formula & space group & theory & result \\
\hline
NH4MnAs3S6 & R3 & r2SCAN & avg. Bader charge (N) -1.15 e; avg. Bader charge (H) 0.49 e; avg. Bader charge (Mn) 1.28 e; avg. Bader charge (As) 0.83 e; avg. Bader charge (S) -0.76 e \\
C$_{14}$H$_{12}$FNO$_{2}$ & Pc, monoclinic & r2SCAN+rVV10 & avg. Bader charge (C) 0.21 e; avg. Bader charge (H) 0.12 e; avg. Bader charge (O) -1.19 e; avg. Bader charge (N) -1.34 e; avg. Bader charge (F) -0.70 e \\
NaNpMo$_{2}$O$_{8}$ & I-4, tetragonal & r2SCAN+U & avg. Bader charge (Na) 0.91 e; avg. Bader charge (Np) 2.34 e; avg. Bader charge (Mo) 2.79 e; avg. Bader charge (O) -1.10 e \\
LaRhGeN & P4/nmm, tetragonal & r2SCAN & avg. Bader charge (La) 1.81 e; avg. Bader charge (Rh) -0.61 e; avg. Bader charge (Ge) 0.51 e; avg. Bader charge (N) -1.72 e \\
C$_{14}$H$_{8}$BrFe$_{2}$NO$_{6}$S$_{2}$ & P-1, triclinic & r2SCAN+rVV10 & avg. Bader charge (Br) -0.09 e \\
Ca$_{2}$ZrTaN$_{4}$ & P2/m, monoclinic & r2SCAN & avg. Bader charge (Ca) 1.39 e; avg. Bader charge (Zr) 2.24 e; avg. Bader charge (Ta) 2.39 e; avg. Bader charge (N) -1.85 e \\
Y$_{2}$Pt$_{4}$InSn$_{3}$ & P-4m2, tetragonal & r2SCAN & avg. Bader charge (Y) 1.82 e; avg. Bader charge (Pt) -1.40 e; avg. Bader charge (In) 0.53 e; avg. Bader charge (Sn) 0.47 e \\
Rh2CuAl4 & P4/mmm & r2SCAN & avg. Bader charge (Rh) -3.33 e; avg. Bader charge (Cu) -0.62 e; avg. Bader charge (Al) 1.82 e \\
Ti$_{4}$Al$_{5}$ & I4/mmm, tetragonal & r2SCAN & avg. Bader charge (Ti) 0.68 e; avg. Bader charge (Al) -0.54 e \\
InSnSb & Cm, monoclinic & r2SCAN+rVV10 & avg. Bader charge (In) 0.29 e; avg. Bader charge (Sn) 0.11 e; avg. Bader charge (Sb) -0.40 e \\
Sr$_{2}$CaPt$_{4}$In$_{3}$ & P-4m2, tetragonal & r2SCAN & avg. Bader charge (Sr) 1.45 e; avg. Bader charge (Ca) 1.32 e; avg. Bader charge (Pt) -1.35 e; avg. Bader charge (In) 0.39 e \\
BaZnGa$_{3}$ & I4mm, tetragonal & r2SCAN & avg. Bader charge (Ba) 1.20 e; avg. Bader charge (Zn) -0.26 e; avg. Bader charge (Ga) -0.31 e \\
Cs$_{6}$HBr$_{5}$ & C2/m, monoclinic & r2SCAN+rVV10 & avg. Bader charge (Cs) 0.82 e; avg. Bader charge (H) -0.78 e; avg. Bader charge (Br) -0.83 e \\
Ba$_{2}$Bi$_{3}$ & Immm, orthorhombic & r2SCAN+rVV10 & avg. Bader charge (Ba) 1.25 e; avg. Bader charge (Bi) -0.83 e \\
Cm$_{5}$O$_{4}$(SeO$_{3}$)$_{2}$Cl$_{3}$ & C2/m, monoclinic & r2SCAN & mean net atomic charge of curium from Bader analysis 2.15 e; avg. Bader charge (Se) 2.12 e; avg. Bader charge (Cl) -0.76 e; avg. Bader charge (O) -1.27 e \\
YMn7O12 & Im-3 & r2SCAN+U & avg. Bader charge (Y) 2.28 e; avg. Bader charge (Mn) 1.81 e; avg. Bader charge (O) -1.24 e \\